Compound; Space group; System; Method; Electron effective mass [m_e]
monoclinic InGa2Te2Se; Cm, monoclinic; isolated sheet, 1 ML; r2SCAN+D3(BJ); 0.42